Calculated properties

crystal	case	functional	remark	Zr 3d5/2 chemical shift referenced to the zirconium atom bonded to 4 Br in the free ZrBr₄ molecule [eV]	initial-state contribution to the Zr 3d5/2 core-level shift relative to Zr bonded to 4 Br in gas-phase ZrBr₄ [eV]	screening contribution to the Zr 3d5/2 binding energy shift with respect to Zr bound to 4 Br atoms in gaseous ZrBr₄ [eV]
hydroxylated monoclinic ZrO₂(1̄11) surface (4.5 bridging OH/nm²)	Zr atom (in Br3Zr; bonded to 3 Br, and to 3 O of the surface) of the adsorbed product of the step O-H* + ZrBr4 → O-ZrBr3* + HBr, coverage 0.75 per nm²	r2SCAN ΔSCF on r2SCAN+rVV10 geometries	not checked against measurements; the product may have lower forms; less sure for a transition metal in a compound	-2.36	-1.41	-0.95